Simulation summary

With DFT-HSE06, we obtain for AgSbO(SeO3)2 in Cmcm, orthorhombic an electronic permittivity of 3.75, a refractive index of 1.94, a birefringence of 0.165, a reflectance below the gap of 0.102 and an electronic polarisability of 17.1 Å³ per formula unit.
Calculations on wurtzite-derived CdGeN2 with DFT-r2SCAN yield a vibrational free energy (50 K) of 71 meV/atom, a vibrational free energy (100 K) of 69 meV/atom, a vibrational free energy (200 K) of 59 meV/atom, a vibrational free energy (298 K) of 42 meV/atom, a vibrational free energy (600 K) of -46 meV/atom and a vibrational free energy (1000 K) of -217 meV/atom.